DFT results

Q: What does r2SCAN give for a (001)-oriented surface of MnAl2 in C2/c?
A: The surface energy σ is 1.11 J/m^2.

Task: estimate the r2SCAN result for the (110) surface of MgFeIr2 in Fm-3m.
Answer: surface energy σ 2.23 J/m^2

Task: estimate the r2SCAN result for a (011)-oriented surface of Mn11CoGe4 in Pmm2.
Answer: surface energy σ 1.15 J/m^2

Q: What does r²SCAN+rVV10 give for a (01-11)-oriented surface of MgGaBi in P3m1 (remark: perhaps lowered by a distortion)?
A: The surface energy σ is 0.40 J/m^2.